Simulation summary

Q: What does r²SCAN give for Ru2Pt (I4/mmm)?
A: The calculated band gap including spin-orbit coupling is 0.00 eV.

Task: estimate the r²SCAN result for Mg5Rh6Te (Cmmm).
Answer: calculated band gap including spin-orbit coupling 0.00 eV

Task: estimate the HSE result for Au6AlBi (P4/mmm).
Answer: calculated band gap including spin-orbit coupling 0.00 eV

Q: What does r²SCAN give for VCrRhIr (Pmmm)?
A: The calculated band gap including spin-orbit coupling is 0.00 eV.

Q: What does r²SCAN give for Ta2NiPd6 (P42/mnm)?
A: The calculated band gap including spin-orbit coupling is 0.00 eV.

Q: What does r²SCAN give for PdAuZn (I4mm)?
A: The calculated band gap including spin-orbit coupling is 0.00 eV.

Task: estimate the r2SCAN+rVV10 result for SrSn2Bi2 (P21/m).
Answer: calculated band gap including spin-orbit coupling 0.00 eV

Q: What does r²SCAN give for PuGa2 (P6/mmm)?
A: The calculated band gap including spin-orbit coupling is 0.00 eV.